Simulation summary

clean Al(111), F atom (in F4Mo; bonded to Mo) of reacted MoF6 (split into F4Mo (on Al) and 2 × F (on Al)), at a coverage of 0.91/nm² | RPBE ΔSCF on r2SCAN+rVV10 geometries (remark: not checked against measurements; other products may be lower) | F 1s BE shift (after adding the work function of the surface without adsorbates, reference: F attached to Mo in MoF₆ vapor): -5.18 eV
NH₂/H-terminated Si(100)-(2×1) (one of each per dimer, all NH₂ on the same side of the dimer row), F atom (in F4S, which has no bond to the surface; bonded to S; accepting an H bond from N; one of 2 alike) of reacted SF6 (split into F4S (with no bond to the surface) and 2 × F (on Si)), at a coverage of 0.85/nm² | r2SCAN ΔSCF on r2SCAN+rVV10 geometries (remark: not checked against measurements; other products may be lower) | F 1s binding energy shift relative to F bonded to S in gas-phase SF₆: -4.55 eV | F 1s binding-energy shift excluding final-state relaxation, relative to F bound to S in gaseous SF₆: -2.25 eV | final-state effect on the F 1s core-electron binding energy shift from F bonded to S in gaseous SF₆: -2.30 eV
(-111)-oriented monoclinic ZrO₂ after surface hydroxylation (4.5 × 10¹⁴ OH/cm² in bridging sites), F atom (bonded to Zr of the surface) of intact adsorbed ClF3, at a coverage of 0.75/nm² | PBEsol ΔSCF on r2SCAN+rVV10 geometries (remark: not checked against measurements; at best metastable, as a reacted form is lower) | F 1s CLS (ref. F bonded to Cl in ClF₃ gas, heavy-neighbour distance 1.71 Å): -3.58 eV
hydroxylated monoclinic HfO2(001), with 7.6 bridging OH per nm², F atom (bonded to Mo; F-Mo 1.85 Å; one of 3 alike) of intact adsorbed MoF6, coverage 0.95 per nm² | HSE06 ΔSCF on r2SCAN+rVV10 geometries (remark: not checked against measurements; at best metastable, as a reacted form is lower; less sure, as electrons probably drifted into a level that the hole pulls down) | F 1s binding energy shift relative to F bonded to Mo in gas-phase MoF₆: -3.55 eV
clean Pt(111), F atom (bonded to Pt of the surface; one of 2 alike) of reacted F2 (split into 2 × F (on Pt)), at a coverage of 0.94/nm² | RPBE ΔSCF on r2SCAN+rVV10 geometries (remark: not checked against measurements; other products may be lower) | F 1s XPS BE shift (ref. F bonded to F in F₂ gas, adsorbate-free surface WF added): -9.76 eV
beta-Ga2O3 (C2/m), Be on Ga's site next to F on O's site, charge 0, on the Ga site with 4 O at 1.84 to 1.87 Å and the O site with 3 Ga at 1.84 to 1.94 Å, atom: F with 2 Ga at 2.02 Å, 1 Be at 2.31 Å and 1 O at 2.59 Å, part of the defect | HSE06 ΔSCF on r2SCAN geometries (remark: such values missed their lab check, which had only other elements) | F 1s binding energy minus that of fluorine substituting for oxygen in charge state +1: -1.38 eV
4H-silicon carbide (P6₃mc, No. 186), Si antisite on the C site neighboring F in an interstitial position (Si_C–Fᵢ), 4H polytype, charge +1, on the C site with 4 Si at 1.89 Å, atom: F with 2 Si at 1.64 to 1.67 Å, part of the defect | HSE06 ΔSCF on r2SCAN geometries (remark: such values missed their lab check, which had only other elements) | F 1s binding energy minus that of fluorine substituting for carbon in charge state +1: 0.41 eV
cubic Y2O3 (Ia-3), F on O's site next to Si on Y's site, charge -2, on the Y site with 6 O at 2.25 to 2.33 Å, atom: F with 3 Y at 2.19 to 2.39 Å and 4 O at 2.69 to 2.76 Å, part of the defect | r2SCAN ΔSCF (remark: such values missed their lab check, which had only other elements) | F 1s binding energy minus that of fluorine substituting for oxygen in charge state +1: -2.08 eV | F 1s initial-state CLS vs. F_O (q = +1): -1.95 eV | final-state relaxation contribution to the F 1s BE shift (reference: F on the O sublattice at charge +1): -0.13 eV
clean Co(0001), F atom (bonded to 3 Co of the surface; one of 2 alike) of the adsorbed product of the step WF5* → WF4* + F* (earlier: WF6 dissociates at its bond to F), at a coverage of 1.19/nm² | PBEsol ΔSCF on r2SCAN+rVV10 geometries (remark: not checked against measurements; the product may have lower forms) | F 1s BE shift (after adding the work function of the surface without adsorbates, reference: F attached to W in WF₆ vapor): -4.43 eV
bare Pd(111), F atom (bonded to 2 Pd of the surface) of reacted ClF3 (split into Cl (on Pd) and 3 × F (on Pd)), coverage 0.95 per nm² | RPBE ΔSCF on r2SCAN+rVV10 geometries (remark: not checked against measurements; other products may be lower) | ΔEB(F 1s) + Φ(adsorbate-free surface), relative to the average over 3 F bonded to Cl in gaseous ClF₃: -5.98 eV
TiO₂(001) (anatase, hydroxylated, terminal OH at 4.7 nm⁻²), F atom (bonded to B; one of 3 alike) of intact adsorbed BF3, at a coverage of 0.78/nm² | HSE06 ΔSCF on r2SCAN+rVV10 geometries (remark: not checked against measurements; the real surface's full reconstruction is left out) | F 1s binding energy shift relative to F bonded to B in gas-phase BF₃: -3.74 eV
AlN(0001) with 75% NH₂ and 25% NH₃ on the top-layer Al sites, F atom (in ClF, which has no bond to the surface; bonded to Cl) of reacted ClF3 (split into ClF2 (with no bond to the surface) and F (on H)), at a coverage of 1.00/nm² | HSE06 ΔSCF on r2SCAN+rVV10 geometries (remark: not checked against measurements; the slab has an unscreened polarization field; other products may be lower; less sure, as electrons probably drifted into a level that the hole pulls down) | F 1s binding energy shift with respect to the mean F bonded to Cl in the free ClF₃ molecule (3 atoms): -5.13 eV
pristine wurtzite ZnO(10-10), F atom (bonded to 3 Zn of the surface) of reacted MoF6 (split into F5MoO (with O from the slab, on Zn) and F (on Zn)), at a coverage of 0.75/nm² | PBEsol ΔSCF on r2SCAN+rVV10 geometries (remark: not checked against measurements; other products may be lower) | F 1s binding energy shift relative to F bonded to Mo in gas-phase MoF₆: -2.87 eV
La₂O₃(0001) (hexagonal phase, clean surface), F atom (bonded to 3 La of the surface) of reacted SF6 (split into F4S (on La) and 2 × F (on La)), at a coverage of 0.83/nm² | HSE06 ΔSCF on r2SCAN+rVV10 geometries (remark: not checked against measurements; other products may be lower; a little less sure, as it converged slowly) | F 1s binding energy shift relative to F bonded to S in gas-phase SF₆: -6.82 eV
OH/H-terminated Ge(100)-(2×1) (one of each per dimer, all OH on the same side of the dimer row), F atom (in F5W; bonded to W; accepting an H bond from O; one of 4 alike) of the adsorbed product of the step O-H* + WF6 → O-WF5* + HF, at a coverage of 0.78/nm² | PBEsol ΔSCF on r2SCAN+rVV10 geometries (remark: not checked against measurements; the product may have lower forms; less sure, as electrons probably drifted into a level that the hole pulls down) | F 1s binding energy shift relative to F bonded to W in gas-phase WF₆: -3.10 eV
bare TiN(100), F atom (in C5H2F5O2; bonded to C, and to Ti of the surface) of reacted hexafluoroacetylacetone (enol) (split into C5H2F5O2 (on Ti) and F (on Ti)), coverage 0.86 per nm² | PBEsol ΔSCF on r2SCAN+rVV10 geometries (remark: not checked against measurements; other products may be lower) | core-level F 1s binding-energy shift (relative to F bonded to C in gaseous Hhfac, F-C 1.35 Å, after adding the adsorbate-free surface's work function): -3.63 eV
amorphous SiO₂ with a surface Si-CH₃ density of 4.1 nm⁻², F atom (in C5H2F6O2; bonded to C; one of 6 alike) of reacted hexafluoroacetylacetone (enol) (turned into C6H5F6O2 (with CH3 from the slab, on Si)), at a coverage of 0.69/nm² | HSE06 ΔSCF on r2SCAN+rVV10 geometries (remark: not checked against measurements; one small patch, and a learned potential made the glass; other products may be lower) | ΔEB(F 1s) vs. F bonded to C in gas-phase Hhfac, mean of 6 alike atoms: -1.36 eV
bare W(110), F atom (bonded to 3 W of the surface; one of 2 alike) of reacted ClF3 (split into Cl (on W) and 3 × F (on W)), coverage 0.88 per nm² | RPBE ΔSCF on r2SCAN+rVV10 geometries (remark: not checked against measurements; other products may be lower) | ΔEB(F 1s) + Φ(adsorbate-free surface), relative to the average over 3 F bonded to Cl in gaseous ClF₃: -3.55 eV
corundum (alumina), F atom occupying an O lattice site neighboring a La atom occupying an Al lattice site (FO–LaAl), charge +1, atom: F with 3 Al at 1.92 to 2.17 Å and 1 La at 2.57 Å, part of the defect | HSE06 ΔSCF on r2SCAN geometries (remark: such values missed their lab check, which had only other elements) | F 1s binding energy minus that of fluorine substituting for oxygen in charge state +1: -0.42 eV
Ru(0001), with a quarter layer of O in hcp hollows (2×2), F atom (bonded to C, and to Ru of the surface) of intact adsorbed CH3F, coverage 0.99 per nm² | PBEsol ΔSCF on r2SCAN+rVV10 geometries (remark: not checked against measurements) | F 1s BE shift (after adding the work function of the surface without adsorbates, reference: F attached to C in CH₃F vapor): -1.25 eV
bare cubic TaN(100), distorted, F atom (bonded to C; one of 3 alike) of intact adsorbed CF3COOH, coverage 0.65 per nm² | RPBE ΔSCF on r2SCAN+rVV10 geometries (remark: not checked against measurements; the thin slab distorts; the surface is metastable, as it has a lower form; the slab is probably too thin, so it may be 0.4 eV off) | F 1s BE shift (after adding the work function of the surface without adsorbates, reference: F attached to C in CF₃COOH vapor): -3.18 eV
bare β-Si3N4(0001), F atom (bonded to C, and to Si of the surface) of intact adsorbed octafluorocyclobutane, coverage 0.67 per nm² | r2SCAN ΔSCF on r2SCAN+rVV10 geometries (remark: not checked against measurements; the surface is metastable, as it has a lower form; at best metastable, as a reacted form is lower) | F 1s binding energy shift relative to F bonded to C in gas-phase C₄F₈: 0.11 eV | F 1s binding-energy shift excluding final-state relaxation, relative to F bound to C in gaseous C₄F₈: 2.11 eV | final-state effect on the F 1s core-electron binding energy shift from F bonded to C in gaseous C₄F₈: -2.00 eV